DFT results

Task: estimate the GGA-PBEsol result for Hf3Os2Pd2 (I4/mmm).
Answer: volume 16.6 Å³ per atom

Task: estimate the r²SCAN result for Mg5Zn14AlO(OH)20F19 (P1).
Answer: bulk modulus 107 GPa

Task: estimate the GW (G0W0 from r²SCAN) result for Rb2CdZn5O7 (Pmn2_1) (start: r²SCAN).
Answer: computed band gap 2.67 eV

Q: What does r²SCAN give for a (111) slab of WIrPt2 (I-4m2)?
A: The surface energy is 2.55 J/m².

Task: estimate the r²SCAN result for SrTh2N3 (P-3m1).
Answer: density 9.17 g/cm³, energy above competing phases 14 meV/atom, cohesive energy 6.26 eV/atom and states at Fermi level 0.26 per eV per atom

Q: What does G0W0 from r²SCAN (with r²SCAN's spin-orbit coupling added) give for ordered Cd0.2Zn0.8S (P3m1)?
A: The computed least direct gap by G0W0 with spin-orbit coupling is 2.83 eV and the computed excess of the least direct gap over the band gap by G0W0 with spin-orbit coupling is 0.00 eV.

Q: What does r²SCAN+rVV10 give for Cs8Pb7HgBr24 (P-1)?
A: The net moment is 0.00 μB per atom.

Q: What does r²SCAN+rVV10 give for the (010) surface of Ni12In6TaTe12 (P-1) (no spin)?
A: The surface energy is 0.34 J/m².

Task: estimate the r²SCAN result for GdHf16V(CN2)9N18 (P3m1).
Answer: bulk modulus 168 GPa

Task: estimate the r²SCAN result for Th2Ir2Pt4Ga (C2/m).
Answer: density 16.84 g/cm³, energy above competing phases 21 meV/atom, cohesive energy 6.72 eV/atom and states at Fermi level 0.48 per eV per atom

Task: estimate the r²SCAN result for the (110) surface of Zr4NbGe3 (I4/mcm).
Answer: surface energy 1.89 J/m²

Q: What does r²SCAN+rVV10 give for Mg2CdS3 (Cmc2_1)?
A: The energy of formation is -1.37 eV per atom.

Q: What does r²SCAN give for Zr3Ge2O10 (I41/a)?
A: The energy of formation is -2.95 eV per atom.

Task: estimate the r²SCAN+rVV10 result for CaMgP8 (P-1).
Answer: shear modulus 31 GPa and Young's modulus 79 GPa

Q: What does r²SCAN give for the (110) surface of Sr(HF2)2 (Fddd)?
A: The surface energy is 0.28 J/m².

Q: What does r²SCAN give for a (01-15) slab of Ir2Si (R-3m) (remark: perhaps lowered by a distortion)?
A: The surface energy is 1.43 J/m².